First-principles data

Fe adatom on free-standing phosphorene / r2SCAN+rVV10 (remark: the same atoms are lower as another defect; not checked against measurements) / formation energy when neutral (from bcc Fe) 2.00 eV
Ge–Sn bond cleavage in GeF3-SnH3 (a cluster model of GeSn) by F⁻ in aqueous solution, 3 further explicit waters, etchant at 1 mol/L, associative path / LC-ωPBE-D3(BJ)/SMD//B3LYP-D4 (remark: this method missed its lab check; the change with temperature is unreliable) / log10 of the Eyring rate per bond in s⁻¹ (80 °C, 1 mol/L of etchant) -8.2
gaseous MoH(CO)5⁻, singlet, anion of: pentacarbonylhydridomolybdenum / ωB97X-D3(BJ) / Hirshfeld charge on the Mo atom 0.08 e / Hirshfeld charge on the H atom -0.17 e / least positive Hirshfeld charge on one carbonyl ligand -0.26 e / most positive Hirshfeld charge on one carbonyl ligand -0.17 e
gas-phase dissociation MoCp(CO)2(NO)⁻ → MoCp(CO)(NO)⁻ + CO / ωB97M-V//ωB97X-D3(BJ) (remark: not checked against measurements) / dissociation energy at 0 K 1.36 eV
second intermediate in the aqueous cleavage of the In-O bond of In(OH)2(H2O)-OIn(OH)2(H2O) (a cluster model of In2O3) by NH2OH (by its O), 3 further explicit waters, etchant at 1 mol/L, a path on which the metal first binds the new group; at this point: with the bond whole and a new group other than water on the metal / ωB97M-V/SMD//B3LYP-D4 / In-O Wiberg bond order (bond to the leaving group) 0.34 / intrinsic atomic orbital charge on the central In 1.53 e / intrinsic atomic orbital charge on the leaving O -0.91 e
bare Ru(0001) surface, MoCl5 adsorbed on a full inhibitor layer of trimethoxy(propyl)silane (bound by Si(nPr)(OMe)3 → SiC6H15O3* + ½ H2; 1.9 per nm²), 1.57 nm² cell / rev-vdW-DF2//r2SCAN+rVV10 (remark: not checked against measurements; its electronic state is in doubt; the inhibitors move aside, over an unknown barrier) / molecular adsorption energy (negative if bound) -3.72 eV
3C-SiC, Cd at the Si position, charge -2 / DFT-HSE06 (remark: from a small supercell, whose images affect the defect strongly) / on-site force constant of Cd (in any direction) 16.3 eV/Å²
gaseous Si(CH2Ph)(OMe)2, name: (benzyl)dimethoxosilicon / ωB97M-V//ωB97X-D3(BJ) (remark: not checked against measurements) / adiabatic ionization energy 5.68 eV
hydroxyl-covered wurtzite-type ZnO(0001) with 5.6 bridged OH groups per nm², band of the O-H stretch of OH bonded to three Zn (6 modes per cell), 1.1 nm² cell / rev-vdW-DF2 (remark: such values missed their lab check in r2SCAN+rVV10; the slab has an unscreened polarization field) / harmonic wavenumber (intensity-weighted mean) 3668 cm-1
chemisorbed H atom on cyclopentadienyl-modified Rh(111) (1.3 ligands/nm²), 1.57 nm² cell / rev-vdW-DF2 / net Bader charge on the adsorbate -0.18 e / work function change on adsorption 0.00 eV / highest harmonic wavenumber of the adsorbate 1091 cm-1
Mo(CO)2* → Mo(CO)* + CO* on Mo(321) precovered with 10.8 N atoms/nm², 1.11 nm² cell / RPBE//rev-vdW-DF2 (remark: the surface itself rearranges; the layer rearranges into a lower form than its reference; the layer has a lower arrangement that the search missed; the layer rearranges into a higher form than its reference, and a lower one may exist; the search may have missed a lower arrangement of the layer; only an estimate, as no saddle converged) / reverse activation barrier from the separately adsorbed products 1.27 eV
alpha-Al2O3, Cr at the Al position, charge 0, spin 3/2, about C3 symmetry, nucleus: Al with 6 O at 1.85 to 1.97 Å, 3.49 Å from the atom with the most spin, mean of 3 alike / PBEsol on HSE06 geometries (remark: the isotropic part lacks core polarization) / isotropic ²⁷Al hyperfine coupling a 2.42 MHz / axial ²⁷Al hyperfine coupling b (A∥ = a + 2b) 0.57 MHz
gas-phase dissociative ionization e⁻ + GaMe2I → GaMe2⁺ + I + 2 e⁻ / r2SCAN-D4//ωB97X-D3(BJ) (remark: not checked against measurements) / thermochemical threshold energy at 0 K 9.42 eV
amorphous In-Zn oxide (In:Zn = 1:1), O atom (bonded to 1 In and 3 Zn at 1.95 to 2.42 Å), defect-free, quenched sample 4 / DFT-r2SCAN (remark: such values missed their lab check; a learned potential made the glass; the sign means little, as η is near 1) / quadrupole coupling C_Q of ¹⁷O 3.94 MHz / field-gradient asymmetry η 0.96
CH2C(O)CHC(CH2)O* dissociation into CH2C(O)CHCO* and CH2* on Ni(111) / harmonic transition-state theory on RPBE//rev-vdW-DF2 / log10 of the forward rate constant in s⁻¹ (200 °C) 4.3 / log10 of the forward rate constant in s⁻¹ (300 °C) 5.9 / log10 of the forward rate constant in s⁻¹ (400 °C) 7.1 / log10 of the backward rate constant in s⁻¹ (300 °C, per site at unit coverages) 8.0
gas-phase dissociative electron attachment e⁻ + Ta(NtBu)Br → TaBr + NtBu⁻ / PBE0-D3(BJ)//ωB97X-D3(BJ) (remark: not checked against measurements; includes a large, rough spin-orbit shift; a ground state's spin is unsure) / thermochemical threshold energy at 0 K 5.83 eV
Si, Pt on a lattice site paired with C in an interstitial position, charge +1, spin 1/2, about Cs symmetry, nucleus: C with 3 Si at 1.81 to 1.84 Å, part of the defect and with the most spin / DFT-HSE06 / principal ¹³C hyperfine value (smallest in size) 7.10 MHz / principal ¹³C hyperfine value (middle in size) 9.46 MHz / principal ¹³C hyperfine value (largest in size) 155 MHz / core-polarization part of the isotropic ¹³C hyperfine coupling -58.8 MHz
the gas-phase dissociation GeHMe → GeH + CH3 / CCSD(T)//ωB97X-D3(BJ) (remark: not checked against measurements) / bond dissociation energy at 0 K 2.68 eV
gaseous TiF⁺, triplet, cation of: titanium monofluoride / r2SCAN-D4//ωB97X-D3(BJ) (remark: the singlet is spin-contaminated, so the true gap is probably about twice this) / electronic energy of the singlet relative to the triplet 0.38 eV
an isolated pair of neutral Ga and Zr atoms, lowest electronic state found, relative to the separate atoms / scalar-relativistic LDA (remark: not checked against measurements) / interaction energy (0.7 Å apart) 585.8 eV / interaction energy (0.8 Å apart) 344.7 eV / interaction energy (0.9 Å apart) 214.0 eV / interaction energy (1 Å apart) 137.2 eV / interaction energy (1.1 Å apart) 88.73 eV / interaction energy (1.2 Å apart) 57.45 eV
gas-phase reaction Al(iBu)3 + NH3 → Al(iBu)2(NH2) + isobutane / PBE0-D3(BJ) (remark: not checked against measurements; the barrier from the reactants' complex may be much higher) / activation enthalpy at 298 K (one step, from separated reactants) 6.7 kJ/mol / activation entropy at 298 K and 1 bar (one step, from separated reactants) -149 J/(mol K)
gas-phase reaction Rh(EtCp)(cod) → RhH(cod) + cyclo[C(CHCH3)CHCHCHCH], cod: 1,5-cyclooctadiene / rev-vdW-DF2//PBE0-D3(BJ) (remark: the same calculation in ωB97M-V missed its lab check on main-group barriers; the saddle lies below the separated products) / activation enthalpy at 298 K (one step) 285.8 kJ/mol
gaseous Rh(OAc), name: (acetato)rhodium / ωB97M-V//ωB97X-D3(BJ) / change in the cation's energy on relaxing from the neutral's geometry -0.69 eV
HfCl4 adsorbed on clean tetragonal W2N(001) (β-Mo2N type), coverage 0.68 per nm², intact / rev-vdW-DF2 (remark: the surface is metastable, as it has a lower form) / shortest bond from adsorbate Hf to surface W 2.92 Å
reconstruction of the clean β-phase Ga2O3 (010) face, after HBr adsorption (7.3 molecules nm⁻²), 1.37 nm² cell / r2SCAN+rVV10 (remark: a rebuilt layer, which a real surface needn't reach) / mean Bader charge before the modification (surface O bonded to 1 H of the added atoms) -1.27 e / mean Bader charge after the modification (surface O bonded to 1 H of the added atoms) -1.29 e / mean length of the intact back bonds to Ga before the modification (surface O bonded to 1 H of the added atoms) 1.905 Å / mean length of the intact back bonds to Ga after the modification (surface O bonded to 1 H of the added atoms) 1.910 Å
gaseous ZrClI, name: chloroiodozirconium / ωB97M-V//ωB97X-D3(BJ) (remark: not a one-electron transition, so may not be a spectrum's first strong band) / vertical ionization energy 7.34 eV
alpha-quartz SiO2 (P3221), interstitial Ag, net spin 1 μB at charge +2 and 0 μB at charge +1 / DFT-r2SCAN (remark: one charge would lose its carrier to a band; this method missed its lab check) / transition level above valence band (+2/+1) -0.39 eV / transition level below conduction band (+2/+1) 7.00 eV
the sublimation Al2Br6(s) → Al2Br6(g), molecular crystal, space group P21/c, 2 formula units per primitive cell / rev-vdW-DF2 (remark: this method missed its lab check on differences between like compounds; probably too high, as the crystal has no thermal expansion or disorder; a very soft mode may overstate the entropy and pressure) / sublimation entropy at 298 K and 1 bar 200 J/(mol K)
gas-phase dissociative ionization e⁻ + SiCl(OMe)2 → SiCl(OMe)⁺ + OCH3 + 2 e⁻ / r2SCAN-D4//ωB97X-D3(BJ) (remark: not checked against measurements) / thermochemical threshold energy at 0 K 11.78 eV
antipolar Pbca Hf0.5Zr0.5O2 (010) slab in vacuum (6 cation layers), indexed on a 10.0 × 5.2 × 5.1 Å cell, Hf and Zr in alternate planes, with 2 H2O taken up on each face per 51 Å² cell / r2SCAN+rVV10 (remark: not checked against measurements; sensitive to the arrangement of H) / mean bond length of O bound to 2 cations (at the face with the higher vacuum level) 1.98 Å / mean Bader charge of O bound to 2 cations (at the face with the higher vacuum level) -1.27 e / mean bond length of O bound to 3 cations (at the face with the higher vacuum level) 2.11 Å / mean Bader charge of O bound to 3 cations (at the face with the higher vacuum level) -1.33 e / mean bond length of OH bound to 2 cations (at the face with the higher vacuum level) 2.18 Å / mean Bader charge of OH bound to 2 cations (at the face with the higher vacuum level) -0.67 e
an isolated pair of neutral Mg and Ir atoms, lowest electronic state found, spin-unrestricted / scalar-relativistic r2SCAN / expectation value of S² (2 Å apart) 1.04 / expectation value of S² (2.2 Å apart) 3.78
gas-phase reaction TaF4(OtBu) → TaF4(OH) + Me2C=CH2 / r2SCAN-D4//PBE0-D3(BJ) (remark: not checked against measurements) / activation enthalpy at 298 K (one step) 134.3 kJ/mol